Q: What does RPBE give for 3C-SiC (F-43m)?
A: The longitudinal sound speed cl is 12.0 km/s, the transverse elastic wave velocity is 7.65 km/s and the Debye temperature TD is 1128 K.
Experimentally, SiC (F-43m) has a longitudinal speed of sound of 11.2 km/s (cubic) and a Debye temperature of 1200 K (3C, 300 K). Experimentally, SiC (phase not stated) has a transverse speed of sound of 7.57 km/s (typical polycrystalline ceramic, density 3.16 g/cm3).